Compound  System  Theory  Remark  Change in apparent activation energy relative to the clean surface, both measured from the gas phase [eV]
Mo(CH₂CHCHCH₂)₃* → Mo(CH₂CHCHCH₂)₂(CH₂CHCCH₂)* + H* on Mo(110) already carrying 1.7 × 10¹⁴ CH₂CHCHCH₂/cm²  surface cell area 1.75 nm²  optB88-vdW//rev-vdW-DF2  the same calculation in rev-vdW-DF2 missed its lab check on clean surfaces' barriers; the clean surface was searched harder than the layer  2.35
conversion of surface-bound HCOOH to surface-bound HCOO and one H adatom on Rh(111) with acac preadsorbed at an areal density of 1.3 nm⁻²  1.57 nm² cell, acac: acetylacetonate  rev-vdW-DF2  this method missed its lab check on clean surfaces' barriers; the clean surface's value is doubtful; the clean surface's cell may differ in width  -0.07
TiI₄* + Al* → TiI₃* + AlI* on Al-terminated Al₃Ti(110) with an Al precoverage of 17.1 per nm²  surface cell area 1.4 nm²  r²SCAN+rVV10//rev-vdW-DF2  the same calculation in rev-vdW-DF2 missed its lab check on clean surfaces' barriers; the surface itself rearranges; only an estimate, as no saddle converged  0.94
reaction Ru(C6H6)(tmm)* → Ru(tmm)* + C6H6* on Ru(0001) precovered with 10.1 H per nm²  1.59 nm² cell, tmm: trimethylenemethane  RPBE//rev-vdW-DF2  the search may have missed a lower arrangement of the layer; the clean surface's value is doubtful; DFT didn't follow the whole path  -0.02
the reaction Ti(CH3CH(CH3)O)4* → Ti(CH3CH(CH3)O)3(CH3C(CH3)O)* + H* on Si-terminated C54-TiSi2(111) precovered with 3.3 N(CH3)2 per nm²  1.82 nm² cell  optB88-vdW//rev-vdW-DF2  the same calculation in rev-vdW-DF2 missed its lab check on clean surfaces' barriers; it binds differently on the clean surface  1.49
WO₂Cl₂* → WO₂Cl* + Cl* on the Si-terminated tetragonal WSi₂(112) surface with 4.0 N(CH₃)₂/nm² preadsorbed  surface cell area 1.24 nm²  r²SCAN+rVV10//rev-vdW-DF2  the same calculation in rev-vdW-DF2 missed its lab check on clean surfaces' barriers; the saddle has no imaginary mode on a rigid slab; the surface itself rearranges; the layer rearranges into a higher form than its reference, and a lower one may exist  1.38
reaction Ru(Me-amd)2(CO)2* → Ru(Me-amd)2(CO)* + CO* on Al-terminated RuAl(100) precovered with 14.9 Al per nm²  1.61 nm² cell, Me-amd: N,N'-dimethylacetamidinate  optB88-vdW//rev-vdW-DF2  the same calculation in rev-vdW-DF2 missed its lab check on clean surfaces' barriers; the saddle has no imaginary mode on a rigid slab; the surface itself rearranges; the layer is metastable; an earlier saddle may be higher; it binds differently on the clean surface  -0.39
the reaction SiH3SiH2* → SiH3* + SiH2* on Ru/Si-terminated CsCl-type RuSi(110) precovered with 8.2 Si per nm²  0.97 nm² cell  optB88-vdW//rev-vdW-DF2  the same calculation in rev-vdW-DF2 missed its lab check on clean surfaces' barriers; the clean surface's value is doubtful  0.81